reaction Ru(EtCp)(dmpd)* + O* → Ru(dmpd)* + cyclo[C(CH2CH3)(O)CHCHCHCH]* on Ru(0001) precovered with 5.0 O per nm², 1.59 nm² cell, dmpd: 2,4-dimethylpentadienyl
functional: harmonic transition-state theory on r2SCAN+rVV10//rev-vdW-DF2
remark: the same calculation in rev-vdW-DF2 missed its lab check on clean surfaces' barriers; a lower path, on which other bonds change too, may exist; DFT didn't follow the whole path; may be too fast, as any rise to the separated fragments isn't counted
lg(kf/s⁻¹) at 200 °C, site-normalised, unit coverages: -9.0
lg(kf/s⁻¹) at 300 °C, site-normalised, unit coverages: -5.1
lg(kf/s⁻¹) at 400 °C, site-normalised, unit coverages: -2.4

decomposition of surface-bound MoHCl4 to surface-bound MoCl4 and hydrogen adatom on Mo(110)
functional: harmonic transition-state theory on optB88-vdW//rev-vdW-DF2
remark: the same calculation in rev-vdW-DF2 missed its lab check on barriers; the saddle is mainly another motion than the bond's breaking
log10 of the forward rate coefficient in s⁻¹ at 200 °C: 8.8
log10 of the forward rate coefficient in s⁻¹ at 300 °C: 9.4
log10 of the forward rate coefficient in s⁻¹ at 400 °C: 9.9
log10 of the reverse rate constant in s⁻¹ at 300 °C, per site at unit coverages: -0.4

the reaction Al(CH3)Cl2* → AlCl2* + CH3* on Rh(111)
functional: harmonic transition-state theory on r2SCAN+rVV10//rev-vdW-DF2
remark: the same calculation in rev-vdW-DF2 missed its lab check on barriers; the slab's lower magnetic state isn't used
log10 of the forward rate coefficient in s⁻¹ at 200 °C: 11.7
log10 of the forward rate coefficient in s⁻¹ at 300 °C: 11.7
log10 of the forward rate coefficient in s⁻¹ at 400 °C: 11.7
log10 of the reverse rate constant in s⁻¹ at 300 °C, per site at unit coverages: 10.1
log10 of the reaction probability per gas-surface collision at 300 °C: 0.0

the reaction AlH2Cl* → AlHCl* + H* on Ir(111)
functional: harmonic transition-state theory on r2SCAN+rVV10//rev-vdW-DF2
remark: the same calculation in rev-vdW-DF2 missed its lab check on barriers; a bond is so stretched that an adsorbate may be little more than its pieces
log10 of the forward rate coefficient in s⁻¹ at 200 °C: 11.8
log10 of the forward rate coefficient in s⁻¹ at 300 °C: 12.1
log10 of the forward rate coefficient in s⁻¹ at 400 °C: 12.3
log10 of the reverse rate constant in s⁻¹ at 300 °C, per site at unit coverages: 12.6